When a (001) thin film of yttrium(III) oxide (ca. 13 Å thick) is calculated with v2-sregTM, the ionization energy is 4.10 eV.

When Fe substituting for Co in Nb2CoNi3 (P63/mmc) (1 in 6) is calculated with r2SCAN+rVV10 (remark: doubtful: it includes the strain energy of another functional's geometry), the substitution energy is 0.04 eV.

When the (100) surface plane of Cu2HfS2Se (C2/m) (film thickness 9.2 Å) is calculated with r2SCAN, the surface energy is 0.34 J/m2.

When PbN3Cl (P2_1/m) is calculated with DD-r2SCANH, the calculated widest gap near the Fermi level is 4.423 eV and the calculated gap between filled and empty levels is 4.423 eV.

When MnPtCuAl (F-43m) is calculated with PBEsol, the elastic constant C12 is 164.8 GPa, the elastic constant C44 is 104.2 GPa, the largest spin moment on one atom is 3.478 μB and the Poisson's ratio (Hill average) is 0.399.

When the (010) surface plane of Hf3BSe3 (P2_1/m) (film thickness 3.6 Å) is calculated with PBEsol, the surface energy is 1.37 J/m2.

We ran r2SCAN on the (11-20) surface plane of MgSc2Pd4Sn (R-3m) (film thickness 9.1 Å) and found that its surface energy is 1.23 J/m2.

We ran PBEsol on the O_i[0] defect in Ti5TaC5 (P-1) (33-atom supercell, referenced to the pure elements) and found that its defect formation energy is -5.59 eV.

When the Sc_Nb defect in NbAu2 (P6/mmm) (sublattice concentration 1/9) is calculated with r2SCAN, the density of states within about 0.4 eV of the Fermi level is 0.324 states/eV per atom.

When Co substituting for Cu in LaNi3Cu2 (P6/mmm) (1 in 12) is calculated with AM05, the density of states within about 0.4 eV of the Fermi level is 0.820 states/eV per atom, the spin polarisation near the Fermi level is -10.45 %, the net spin moment of the cell is 1.48 μB and the largest spin moment on one atom is 0.907 μB.

We ran r2SCAN+D3(BJ) on the Al_Zn defect (site 2 of 3) in ordered Mg0.5Zn0.5O (Pmm2) (sublattice concentration 1/8) and found that its calculated widest gap near the Fermi level is 2.290 eV and its calculated gap between filled and empty levels is 0.000 eV. In the lab, Mg0.5Zn0.5O (alloy) shows a band gap of 4.5 eV (film).

We ran r2SCAN on MgY2Sn9 (P4/mmm) and found that its lattice constant a is 4.668 Å and its lattice constant c is 14.18 Å.

We ran r2SCAN on the (110) surface of zinc-blende CdSe (F-43m) (8.6 Å film) and found that its electron affinity is 4.22 eV. As measured, CdSe (hexagonal, P63mc) has an electron affinity of 4.95 eV.

When the (110) surface plane of CoCuInBi (Pmc2_1) (film thickness 6.4 Å) is calculated with PBEsol, the work function is 4.03 eV.

We ran r2SCAN on the Ne_i[0] defect in YZn2Al2 (I4/mmm) (25-atom supercell) and found that its largest shift of a host atom is 0.699 Å.

When the Cl_Se defect (site 2 of 3) in ordered Hf0.5Zr0.5S0.5Se1.5 (P2/m) (sublattice concentration 1/12) is calculated with TASK (remark: doubtful), the net spin moment of the cell is 0.333 μB and the largest spin moment on one atom is 0.068 μB.

When the V_La[0] defect in LaRhGa5 (P4/mmm) (28-atom supercell) is calculated with PBEsol, the density of states within about 0.4 eV of the Fermi level is 0.389 states/eV per atom.

We ran r2SCAN on Zr4RuPt3Ge4 (Pm) and found that its density of states within about 0.4 eV of the Fermi level is 0.509 states/eV per atom and its energy of mixing from ZrRuGe and ZrPtGe in the Pnma structure is 7.456 meV/atom.

We ran PBEsol on RbTlIn2I2Cl2 (P2/m) (remark: doubtful: the cell and its end members may not have kept one structure) and found that its energy of mixing from RbTlIn2I4 and RbTlIn2Cl4 in the P2/m structure is 59.02 meV/atom.

When PdIn3 (Cmcm) is calculated with PBEsol, the volume is 21.0 Å³/atom.

When the Ga_Al defect in B2 iron monoaluminide (sublattice concentration 1/16) is calculated with r2SCAN (remark: doubtful: the cells may be in different spin or electronic states, so their differences needn't come from the stated change), the lattice constant a is 2.885 Å, the mean distance from the doped site to its 8 nearest neighbours is 2.426 Å and the change in volume per atom is 3.601 %.

We ran HSE06 on the (110) surface of La2OSe2 (Cmc21) (8.0 Å film) and found that its calculated smallest direct gap is 3.076 eV.

When the Zn_Al defect in Sc5In2Al (Fmmm) (sublattice concentration 1/4) is calculated with vdW-DF3-opt2 (remark: doubtful: it includes the strain energy of another functional's geometry), the substitution energy is 0.59 eV.

We ran HSE12s on the Sn_Au[0] defect (11-fold site) in Ca2Au3Sn2 (C2/m) (42-atom supercell) and found that its density of states within about 0.4 eV of the Fermi level is 0.249 states/eV per atom.

When the (11-20) surface plane of InGaTe (P3m1) (film thickness 4.2 Å) is calculated with HSE06 (remark: doubtful: it includes the strain energy of another functional's geometry), the surface energy is 0.24 J/m2.

When the (101) surface plane of TaW4Mo5 (P4/mmm) (film thickness 12.4 Å) is calculated with PET-MAD-S 1.6 (machine-learned potential), the surface energy is 3.62 J/m2.

We ran r2SCAN on a (10-10) thin film of Nb4V2C3 (t_film ≈ 9 Å, surface ∥ parent {11-20}_hex, Ta replacing the outermost Nb) and found that its net moment is 0.15 μB/atom.

When the (010) surface plane of Ca2ScOsO6 (P2_1/c) (film thickness 8.4 Å) is calculated with r2SCAN+D3(BJ)-ATM (remark: not the ground state), the electron affinity is 4.13 eV.

We ran LAK on a neutral Ba vacancy in BaMg2AuZn (I4mm) (25-atom cell) and found that its density of states within about 0.4 eV of the Fermi level is 0.586 states/eV per atom.

When the Sb_Zn defect (site 2 of 2) in Zn3Ta2O8 (C2/c) (sublattice concentration 1/6) is calculated with HSE06, the lattice constant a is 9.045 Å, the lattice constant b is 8.578 Å, the lattice constant c is 9.516 Å, the mean distance from the doped site to its 4 nearest neighbours is 2.284 Å and the change in volume per atom is 3.035 %.

When the V_In[0] defect (site 1 of 2) in Zn3In2Ge3N8 (Cmm2) (32-atom supercell, referenced to the pure elements) is calculated with PBEsol (remark: doubtful: the cell, or its vacuum, may be too small for this result), the defect formation energy is 3.05 eV.

We ran r2SCAN+rVV10 on the V_Ge[0] defect in Y2Co3Ge (P6_3/mmc) (36-atom supercell) and found that its density of states within about 0.4 eV of the Fermi level is 0.717 states/eV per atom, its spin polarisation near the Fermi level is -36.12 %, its net spin moment of the cell is 19.65 μB and its largest spin moment on one atom is 1.509 μB.